## wet-chemical oxidation of the Ge–Ge bond in the germanium model GeH(GeH3)(OH)-GeH3 with aqueous H2SO5 as the oxidant, nonconcerted oxidation, 3 additional explicit H₂O, 1 M preformed etchant complex
LC-ωPBE-D3(BJ)/SMD//B3LYP-D4 results
remark: this method missed its lab check
Gibbs energy of the reactant complex relative to the separated reactants (25 °C): 4.3 kJ/mol
Gibbs energy of the first intermediate relative to the separated reactants (adduct, 25 °C): 15.0 kJ/mol
Gibbs energy of the second intermediate relative to the separated reactants (adduct, 25 °C): 19.0 kJ/mol
Gibbs energy of the third transition state relative to the separated reactants (2 Ge-O bonds form, Ge-Ge breaks and O-O breaks, 25 °C): 124.7 kJ/mol
Gibbs energy of the product complex relative to the separated reactants (25 °C): -383.6 kJ/mol

## aqueous-phase H2SO5 oxidation of the Si-H bond, with Si(OSiH3)3-H as a cluster model of the native oxide of silicon, nonconcerted oxidation, 3 additional explicit H₂O, 1 M preformed etchant complex
r2SCAN-D4/SMD//B3LYP-D4 results
remark: this method missed its lab check
Gibbs energy of the reactant complex relative to the separated reactants (25 °C): 30.9 kJ/mol
Gibbs energy of the intermediate relative to the separated reactants (adduct, 25 °C): 78.3 kJ/mol
Gibbs energy of the second transition state relative to the separated reactants (H-O forms, Si-H breaks, O-O breaks and 2 H transfers, 25 °C): 81.3 kJ/mol
Gibbs energy of the product complex relative to the separated reactants (25 °C): -426.4 kJ/mol

## Si-H bond cleavage of cluster SiH(GeH3)2-H (SiGe model) by OH⁻(aq) with N(CH3)4⁺(aq), microsolvated by 3 additional H2O, c(preassociated etchant) = 1 mol/L, associative path
ωB97M-V/SMD//B3LYP-D4 results
remark: this method missed its lab check
Gibbs energy of the reactant complex relative to the separated reactants (25 °C): 25.0 kJ/mol
Gibbs energy of the first transition state relative to the separated reactants (Si-O forms, 25 °C): 46.0 kJ/mol
Gibbs energy of the first intermediate relative to the separated reactants (adduct, 25 °C): 16.8 kJ/mol
Gibbs energy of the second intermediate relative to the separated reactants (with the bond broken and a new group on the center, 25 °C): 51.8 kJ/mol
Gibbs energy of the product complex relative to the separated reactants (25 °C): -58.4 kJ/mol

## aqueous cleavage of the Sn-O bond of Sn(OH)3-OSn(OH)2CH3 (a cluster model of a tin-oxo resist) by F⁻, extra explicit waters: 3, etchant: 1 M, path: new group binds to the metal first
r2SCAN-D4/SMD//B3LYP-D4 results
remark: this method missed its lab check; includes the metal's uptake of water; the metal may hold too few waters; forms with a further bridge, which can be much lower, were left out
Gibbs energy of the reactant complex relative to the separated reactants (25 °C): -62.0 kJ/mol
Gibbs energy of the second transition state relative to the separated reactants (Sn-O breaks, 25 °C): -37.8 kJ/mol
Gibbs energy of the product complex relative to the separated reactants (25 °C): -56.8 kJ/mol

## wet-etch step in which aqueous HCl breaks the In-O bond of In(OH)2(H2O)-OZn(OH)(H2O)2 (cluster model of an IGZO- or ITO-type oxide of In, Ga, Zn or Sn), route starting with metal binding of the new group, in 1 M pre-associated etchant with 3 extra explicit solvent waters
ωB97M-V/SMD//B3LYP-D4 results
remark: this method missed its lab check; includes the metal's uptake of water; the metal may hold too few waters; forms with a further bridge, which can be much lower, were left out
Gibbs energy of the reactant complex relative to the separated reactants (25 °C): -78.3 kJ/mol
Gibbs energy of the first transition state relative to the separated reactants (In-Cl forms, 25 °C): -60.1 kJ/mol
Gibbs energy of the intermediate relative to the separated reactants (with the bond whole and a new group other than water on the metal, 25 °C): -85.4 kJ/mol
Gibbs energy of the second transition state relative to the separated reactants (In-O breaks, 25 °C): -51.1 kJ/mol
Gibbs energy of the product complex relative to the separated reactants (25 °C): -68.9 kJ/mol

## NH3-assisted hydrolysis of the Si-O bond in Si(OH)3-OB(OH)2 (a borosilicate glass cluster model) in aqueous solution, with 3 extra explicit water molecules and 1 M etchant, via an associative route
LC-ωPBE-D3(BJ)/SMD//B3LYP-D4 results
remark: this method missed its lab check
Gibbs energy of the reactant complex relative to the separated reactants (25 °C): 9.2 kJ/mol
Gibbs energy of the first transition state relative to the separated reactants (Si-O forms and H transfer, 25 °C): 48.7 kJ/mol
Gibbs energy of the intermediate relative to the separated reactants (adduct, 25 °C): 28.7 kJ/mol
Gibbs energy of the second transition state relative to the separated reactants (Si-O breaks, 25 °C): 53.5 kJ/mol
Gibbs energy of the product complex relative to the separated reactants (25 °C): 12.7 kJ/mol

## Si–O bond cleavage in SiH(GeH3)2-OH (a cluster model of SiGe) by HF together with H3O⁺ in aqueous solution, microsolvated by 3 additional H2O, c(preassociated etchant) = 1 mol/L, associative path
LC-ωPBE-D3(BJ)/SMD//B3LYP-D4 results
remark: this method missed its lab check
Gibbs energy of the reactant complex relative to the separated reactants (25 °C): 16.2 kJ/mol
Gibbs energy of the first transition state relative to the separated reactants (Si-F forms and 3 H transfers, 25 °C): 44.1 kJ/mol
Gibbs energy of the intermediate relative to the separated reactants (adduct, 25 °C): 17.3 kJ/mol
Gibbs energy of the product complex relative to the separated reactants (25 °C): 5.7 kJ/mol

## the aqueous oxidation of the Si-H bond of Si-H on the dimer of a nine-atom cage cut from Si(100) and capped with H (a cluster model of silicon) by H2O2 with HF, 3 further explicit waters, etchant at 1 mol/L, its parts already together, one-step oxidation
ωB97M-V/C-PCM//B3LYP-D4 results
remark: this method missed its lab check
Gibbs energy of the reactant complex relative to the separated reactants (25 °C): 24.2 kJ/mol
Gibbs energy of the transition state relative to the separated reactants (Si-O forms, H-O forms, Si-H breaks, O-O breaks and 4 H transfers, 25 °C): 145.4 kJ/mol
Gibbs energy of the product complex relative to the separated reactants (25 °C): -381.6 kJ/mol

## aqueous Si(OH)F2-OSiH3 + H3PO4 reaction (Si–O cleavage, SiO2 cluster model), etchant at 1 mol/L, no additional explicit waters, associative path
r2SCAN-D4/SMD//B3LYP-D4 results
remark: this method missed its lab check
Gibbs energy of the reactant complex relative to the separated reactants (25 °C): 11.2 kJ/mol
Gibbs energy of the first transition state relative to the separated reactants (Si-O forms, 25 °C): 27.7 kJ/mol
Gibbs energy of the first intermediate relative to the separated reactants (adduct, 25 °C): 22.3 kJ/mol
Gibbs energy of the second transition state relative to the separated reactants (H transfer, 25 °C): 46.5 kJ/mol
Gibbs energy of the second intermediate relative to the separated reactants (adduct, 25 °C): 48.3 kJ/mol
Gibbs energy of the third transition state relative to the separated reactants (Si-O breaks, 25 °C): 51.4 kJ/mol

## the aqueous cleavage of the Si-Ge bond of SiH(GeH3)2-GeH3 (a cluster model of SiGe) by water (helped by NH3), 3 further explicit waters, etchant at 1 mol/L, direct path with no adduct
PBE0-D3(BJ)/SMD//B3LYP-D4 results
remark: this method missed its lab check
Gibbs energy of the reactant complex relative to the separated reactants (25 °C): 26.4 kJ/mol
Gibbs energy of the first transition state relative to the separated reactants (Si-O forms, Si-Ge breaks and H transfer, 25 °C): 76.1 kJ/mol
Gibbs energy of the intermediate relative to the separated reactants (with the bond broken and a new group on the center, 25 °C): 59.3 kJ/mol
Gibbs energy of the second transition state relative to the separated reactants (H transfer, 25 °C): 66.4 kJ/mol
Gibbs energy of the product complex relative to the separated reactants (25 °C): -10.5 kJ/mol

## Si-Ge bond oxidation in an aqueous medium with HO2⁻ as the oxidant (SiGe represented by a Si(GeH3)(OH)2-GeH3 cluster), microsolvated by 6 additional H2O, c(etchant) = 1 mol/L, oxidation in multiple steps
ωB97M-V/SMD//B3LYP-D4 results
remark: this method missed its lab check
Gibbs energy of the reactant complex relative to the separated reactants (25 °C): -17.1 kJ/mol
Gibbs energy of the first transition state relative to the separated reactants (Si-O forms, 25 °C): 21.5 kJ/mol
Gibbs energy of the intermediate relative to the separated reactants (adduct, 25 °C): -8.0 kJ/mol
Gibbs energy of the second transition state relative to the separated reactants (Ge-O forms, Si-Ge breaks, O-O breaks and H transfer, 25 °C): 19.5 kJ/mol
Gibbs energy of the product complex relative to the separated reactants (25 °C): -475.7 kJ/mol

## F⁻-induced Ge–O bond scission in the GeO2 model cluster Ge(OH)3-OGe(OH)3 in water, etchant at 1 mol/L, no additional explicit waters, associative path
ωB97M-V/C-PCM//B3LYP-D4 results
remark: this method missed its lab check; with so few waters the separated reactants lie too high, so the etchant seems too reactive
Gibbs energy of the reactant complex relative to the separated reactants (25 °C): -63.6 kJ/mol
Gibbs energy of the first transition state relative to the separated reactants (Ge-F forms, 25 °C): -61.3 kJ/mol
Gibbs energy of the intermediate relative to the separated reactants (adduct, 25 °C): -86.0 kJ/mol
Gibbs energy of the product complex relative to the separated reactants (25 °C): -24.1 kJ/mol

## breaking of the Si–N bond by aqueous H3PO4 plus H3O⁺ in a Si(OSiH3)2(NH2)-NHSiH3 cluster representing silicon oxynitride, microsolvated by 3 additional H2O, c(preassociated etchant) = 1 mol/L, associative path
ωB97M-V/SMD//B3LYP-D4 results
remark: this method missed its lab check
Gibbs energy of the reactant complex relative to the separated reactants (25 °C): -12.7 kJ/mol
Gibbs energy of the first transition state relative to the separated reactants (Si-O forms, 25 °C): -2.3 kJ/mol
Gibbs energy of the first intermediate relative to the separated reactants (adduct, 25 °C): -15.8 kJ/mol
Gibbs energy of the second transition state relative to the separated reactants (H transfer, 25 °C): -11.6 kJ/mol
Gibbs energy of the second intermediate relative to the separated reactants (adduct, 25 °C): -40.7 kJ/mol
Gibbs energy of the third transition state relative to the separated reactants (Si-N breaks, 25 °C): -21.8 kJ/mol

## water attack on cluster-modeled SiO2 (Si(OSiH3)(OH)2-OSiH3) with Si-O bond rupture in aqueous solution, etchant at 1 mol/L, no additional explicit waters, associative path
LC-ωPBE-D3(BJ)/SMD//B3LYP-D4 results
remark: this method missed its lab check
Gibbs energy of the reactant complex relative to the separated reactants (25 °C): 8.7 kJ/mol
Gibbs energy of the first transition state relative to the separated reactants (Si-O forms, 25 °C): 107.6 kJ/mol
Gibbs energy of the intermediate relative to the separated reactants (adduct, 25 °C): 97.8 kJ/mol
Gibbs energy of the second transition state relative to the separated reactants (Si-O breaks and H transfer, 25 °C): 143.8 kJ/mol
Gibbs energy of the product complex relative to the separated reactants (25 °C): 34.2 kJ/mol

## hydrolytic cleavage of the silicon–nitrogen bond of the SiCN model compound Si(CH3)(NH2)2-NHSiH3 facilitated by aqueous NH3, with 3 extra explicit water molecules and 1 M etchant, via an associative route
PBE0-D3(BJ)/SMD//B3LYP-D4 results
remark: this method missed its lab check
Gibbs energy of the reactant complex relative to the separated reactants (25 °C): 10.1 kJ/mol
Gibbs energy of the first intermediate relative to the separated reactants (adduct, 25 °C): 71.1 kJ/mol
Gibbs energy of the second intermediate relative to the separated reactants (adduct, 25 °C): 6.9 kJ/mol
Gibbs energy of the third intermediate relative to the separated reactants (adduct, 25 °C): 43.3 kJ/mol
Gibbs energy of the fourth intermediate relative to the separated reactants (adduct, 25 °C): 25.6 kJ/mol
Gibbs energy of the product complex relative to the separated reactants (25 °C): -23.3 kJ/mol

## the aqueous cleavage of the In-O bond of In(OH)2(H2O)-OIn(OH)2(H2O) (a cluster model of In2O3) by H3PO4, 3 further explicit waters, etchant at 1 mol/L, a path on which the metal first binds the new group
LC-ωPBE-D3(BJ)/SMD//B3LYP-D4 results
remark: this method missed its lab check; includes the metal's uptake of water; the metal may hold too few waters; forms with a further bridge, which can be much lower, were left out
Gibbs energy of the reactant complex relative to the separated reactants (25 °C): -93.4 kJ/mol
Gibbs energy of the first transition state relative to the separated reactants (In-O forms, 25 °C): -82.2 kJ/mol
Gibbs energy of the first intermediate relative to the separated reactants (with the bond whole and a new group other than water on the metal, 25 °C): -124.1 kJ/mol
Gibbs energy of the second transition state relative to the separated reactants (In-O forms and H transfer, 25 °C): -103.6 kJ/mol
Gibbs energy of the second intermediate relative to the separated reactants (with the bond whole and a new group other than water on the metal, 25 °C): -113.6 kJ/mol
Gibbs energy of the third transition state relative to the separated reactants (In-O breaks, 25 °C): -74.7 kJ/mol

## the aqueous cleavage of the Si-Si bond of SiF3-Si(OH)3 (a cluster model of silicon) by HF2⁻, 3 further explicit waters, etchant at 1 mol/L, associative path
PBE0-D3(BJ)/SMD//B3LYP-D4 results
remark: this method missed its lab check
Gibbs energy of the reactant complex relative to the separated reactants (25 °C): -2.1 kJ/mol
Gibbs energy of the first intermediate relative to the separated reactants (adduct, 25 °C): -20.3 kJ/mol
Gibbs energy of the second transition state relative to the separated reactants (Si-F forms and H transfer, 25 °C): 4.7 kJ/mol
Gibbs energy of the second intermediate relative to the separated reactants (adduct, 25 °C): -5.1 kJ/mol
Gibbs energy of the third transition state relative to the separated reactants (Si-Si breaks, 25 °C): 52.0 kJ/mol
Gibbs energy of the third intermediate relative to the separated reactants (with the bond broken and a new group on the center, 25 °C): 39.8 kJ/mol

## water attack on cluster-modeled SiO2 (Si(OH)3-OSi(OSiH3)3) with Si-O bond rupture in aqueous solution, pure water, 3 explicit water molecules added, via the associative pathway
LC-ωPBE-D3(BJ)/SMD//B3LYP-D4 results
remark: this method missed its lab check
Gibbs energy of the reactant complex relative to the separated reactants (25 °C): 14.6 kJ/mol
Gibbs energy of the first intermediate relative to the separated reactants (adduct, 25 °C): 51.9 kJ/mol
Gibbs energy of the second intermediate relative to the separated reactants (adduct, 25 °C): 76.1 kJ/mol
Gibbs energy of the third transition state relative to the separated reactants (H transfer, 25 °C): 77.0 kJ/mol
Gibbs energy of the third intermediate relative to the separated reactants (adduct, 25 °C): 75.6 kJ/mol
Gibbs energy of the product complex relative to the separated reactants (25 °C): 33.2 kJ/mol

## the aqueous cleavage of the W-O bond of WO2(OH)-OWO2OH (a cluster model of WO3) by HBr, 3 further explicit waters, etchant at 1 mol/L, its parts already together, a path on which the metal first binds the new group
LC-ωPBE-D3(BJ)/SMD//B3LYP-D4 results
remark: this method missed its lab check; includes the metal's uptake of water; the metal may hold too few waters; forms with a further bridge, which can be much lower, were left out
Gibbs energy of the reactant complex relative to the separated reactants (25 °C): -22.1 kJ/mol
Gibbs energy of the first transition state relative to the separated reactants (W-Br forms, 25 °C): -14.8 kJ/mol
Gibbs energy of the first intermediate relative to the separated reactants (with the bond whole and a new group other than water on the metal, 25 °C): -40.1 kJ/mol
Gibbs energy of the second transition state relative to the separated reactants (2 H transfers, 25 °C): 17.4 kJ/mol
Gibbs energy of the second intermediate relative to the separated reactants (with the bond whole and a new group other than water on the metal, 25 °C): -20.4 kJ/mol
Gibbs energy of the third transition state relative to the separated reactants (W-O breaks, 25 °C): 12.5 kJ/mol

## F⁻-induced Si–O bond scission in the SiO2 model cluster Si(OSiH3)(OH)2-OSiH3 in water, etchant 1 mol dm⁻³, 1 additional explicit solvent water, associative mechanism
ωB97M-V/C-PCM//B3LYP-D4 results
remark: this method missed its lab check; with so few waters the separated reactants lie too high, so the etchant seems too reactive
Gibbs energy of the reactant complex relative to the separated reactants (25 °C): -20.6 kJ/mol
Gibbs energy of the first transition state relative to the separated reactants (Si-F forms, 25 °C): 2.4 kJ/mol
Gibbs energy of the intermediate relative to the separated reactants (adduct, 25 °C): -15.0 kJ/mol
Gibbs energy of the second transition state relative to the separated reactants (Si-O breaks, 25 °C): 26.4 kJ/mol
Gibbs energy of the product complex relative to the separated reactants (25 °C): 1.6 kJ/mol

## aqueous cleavage of the Hf-O bond of Hf(OH)3-OZr(OH)3 (a cluster model of doped or mixed HfO2) by acid hydrolysis with H3O⁺, 1 M etchant, +3 explicit H2O, hydrolytic cleavage
ωB97M-V/SMD//B3LYP-D4 results
remark: this method missed its lab check; includes the metal's uptake of water; the metal may hold too few waters; forms with a further bridge, which can be much lower, were left out
Gibbs energy of the reactant complex relative to the separated reactants (25 °C): -130.2 kJ/mol
Gibbs energy of the transition state relative to the separated reactants (Hf-O breaks, 25 °C): -62.4 kJ/mol

## oxidation of the Ge–Si bond in SiGe (modeled by the cluster GeH(OH)2-SiH3) by H2O2 combined with HCl in aqueous solution, nonconcerted oxidation, 3 additional explicit H₂O, 1 M preformed etchant complex
PBE0-D3(BJ)/SMD//B3LYP-D4 results
remark: this method missed its lab check
Gibbs energy of the reactant complex relative to the separated reactants (25 °C): 4.2 kJ/mol
Gibbs energy of the first intermediate relative to the separated reactants (with the bond whole, 25 °C): 52.3 kJ/mol
Gibbs energy of the second intermediate relative to the separated reactants (with the bond broken and nothing in its place, 25 °C): 42.9 kJ/mol
Gibbs energy of the third transition state relative to the separated reactants (3 H transfers, 25 °C): 46.3 kJ/mol
Gibbs energy of the third intermediate relative to the separated reactants (with the bond broken and nothing in its place, 25 °C): 9.7 kJ/mol
Gibbs energy of the fourth transition state relative to the separated reactants (Ge-O forms, O-O breaks and 2 H transfers, 25 °C): 54.8 kJ/mol

## Si-O bond hydrolysis of Si(OH)3-OH with NH3 assistance in aqueous medium, with 3 extra explicit water molecules and 1 M etchant, via an associative route
ωB97M-V/SMD//B3LYP-D4 results
remark: this method missed its lab check
Gibbs energy of the reactant complex relative to the separated reactants (25 °C): 22.6 kJ/mol
Gibbs energy of the first transition state relative to the separated reactants (Si-O forms, 25 °C): 58.3 kJ/mol
Gibbs energy of the first intermediate relative to the separated reactants (adduct, 25 °C): 54.4 kJ/mol
Gibbs energy of the second intermediate relative to the separated reactants (adduct, 25 °C): 44.4 kJ/mol
Gibbs energy of the third intermediate relative to the separated reactants (adduct, 25 °C): 54.8 kJ/mol
Gibbs energy of the fourth transition state relative to the separated reactants (Si-O breaks, 25 °C): 59.6 kJ/mol

## the aqueous cleavage of the Si-C bond of SiF3-C≡CH (a cluster model of a low-k film, as made or after a plasma) by acid hydrolysis with H3O⁺, 3 further explicit waters, etchant at 1 mol/L, associative path
r2SCAN-D4/SMD//B3LYP-D4 results
remark: this method missed its lab check; probably too high, as the hydronium must stay beside the bond
Gibbs energy of the reactant complex relative to the separated reactants (25 °C): 32.4 kJ/mol
Gibbs energy of the first transition state relative to the separated reactants (Si-O forms and 2 H transfers, 25 °C): 78.9 kJ/mol
Gibbs energy of the intermediate relative to the separated reactants (adduct, 25 °C): 47.1 kJ/mol
Gibbs energy of the second transition state relative to the separated reactants (Si-C breaks and H transfer, 25 °C): 104.6 kJ/mol
Gibbs energy of the product complex relative to the separated reactants (25 °C): -26.8 kJ/mol

## aqueous Y(OH)2(H2O)-OY(OH)2(H2O) + H3PO4 reaction (Y–O cleavage, Y2O3 cluster model), extra explicit waters: 3, etchant: 1 M, path: new group binds to the metal first
PBE0-D3(BJ)/SMD//B3LYP-D4 results
remark: this method missed its lab check; includes the metal's uptake of water; the metal may hold too few waters; forms with a further bridge, which can be much lower, were left out
Gibbs energy of the reactant complex relative to the separated reactants (25 °C): -131.7 kJ/mol
Gibbs energy of the first intermediate relative to the separated reactants (with the bond whole and a new group other than water on the metal, 25 °C): -152.8 kJ/mol
Gibbs energy of the second intermediate relative to the separated reactants (with the bond whole and a new group other than water on the metal, 25 °C): -118.9 kJ/mol
Gibbs energy of the product complex relative to the separated reactants (25 °C): -141.8 kJ/mol

## the aqueous cleavage of the Si-O bond of Si(OH)2-O in the ring Si(OH)2O(SiH2O) (a cluster model of strained SiO2) by water (helped by NH3), 3 further explicit waters, etchant at 1 mol/L, associative path
ωB97M-V/SMD//B3LYP-D4 results
remark: this method missed its lab check
Gibbs energy of the reactant complex relative to the separated reactants (25 °C): 6.9 kJ/mol
Gibbs energy of the first transition state relative to the separated reactants (Si-O forms and H transfer, 25 °C): 22.5 kJ/mol
Gibbs energy of the intermediate relative to the separated reactants (adduct, 25 °C): -26.4 kJ/mol
Gibbs energy of the second transition state relative to the separated reactants (Si-O breaks, 25 °C): -19.3 kJ/mol
Gibbs energy of the product complex relative to the separated reactants (25 °C): -79.3 kJ/mol

## aqueous cleavage of the Si-C bond of Si(OH)2-CH2 in the ring Si(OH)2CH2(SiH2CH2) (a cluster model of SiC or SiCO) by water, model with 3 extra explicit waters, reacting directly in pure water without forming an adduct
DLPNO-CCSD(T)/CBS//B3LYP-D4 plus ωB97M-V/SMD solvation results
remark: this method missed its lab check
Gibbs energy of the reactant complex relative to the separated reactants (25 °C): 16.2 kJ/mol
Gibbs energy of the transition state relative to the separated reactants (Si-O forms, Si-C breaks and 4 H transfers, 25 °C): 130.9 kJ/mol
Gibbs energy of the product complex relative to the separated reactants (25 °C): -146.8 kJ/mol

## aqueous reaction Si(OH)F2-NHSiH3 + H3PO4 + H3O⁺ (Si–N cleavage, silicon nitride cluster model), microsolvated by 3 additional H2O, c(preassociated etchant) = 1 mol/L, associative path
LC-ωPBE-D3(BJ)/SMD//B3LYP-D4 results
remark: this method missed its lab check
Gibbs energy of the reactant complex relative to the separated reactants (25 °C): 28.4 kJ/mol
Gibbs energy of the first transition state relative to the separated reactants (Si-O forms, 25 °C): 55.7 kJ/mol
Gibbs energy of the first intermediate relative to the separated reactants (adduct, 25 °C): 29.4 kJ/mol
Gibbs energy of the second transition state relative to the separated reactants (H transfer, 25 °C): 39.5 kJ/mol
Gibbs energy of the second intermediate relative to the separated reactants (adduct, 25 °C): -3.9 kJ/mol
Gibbs energy of the product complex relative to the separated reactants (25 °C): -37.0 kJ/mol

## aqueous Ga(OH)F(H2O)-NHGa(OH)2(H2O) + HF reaction (Ga–N cleavage, GaN cluster model), extra explicit waters: 3, etchant: 1 M, path: new group binds to the metal first
ωB97M-V/SMD//B3LYP-D4 results
remark: this method missed its lab check; includes the metal's uptake of water; the metal may hold too few waters; forms with a further bridge, which can be much lower, were left out
Gibbs energy of the reactant complex relative to the separated reactants (25 °C): -6.4 kJ/mol
Gibbs energy of the first transition state relative to the separated reactants (Ga-F forms, 25 °C): 3.5 kJ/mol
Gibbs energy of the intermediate relative to the separated reactants (with the bond whole and a new group other than water on the metal, 25 °C): -30.8 kJ/mol
Gibbs energy of the second transition state relative to the separated reactants (Ga-N breaks, 25 °C): 31.9 kJ/mol
Gibbs energy of the product complex relative to the separated reactants (25 °C): -35.2 kJ/mol

## reaction of H3O⁺(aq) with the InN model cluster In(OH)F(H2O)-NHIn(OH)2(H2O) that hydrolyzes the In–N bond, 1 M etchant, +3 explicit H2O, hydrolytic cleavage
r2SCAN-D4/SMD//B3LYP-D4 results
remark: this method missed its lab check; includes the metal's uptake of water; the metal may hold too few waters; forms with a further bridge, which can be much lower, were left out
Gibbs energy of the reactant complex relative to the separated reactants (25 °C): -83.4 kJ/mol
Gibbs energy of the transition state relative to the separated reactants (In-N breaks and H transfer, 25 °C): -9.9 kJ/mol
Gibbs energy of the product complex relative to the separated reactants (25 °C): -99.5 kJ/mol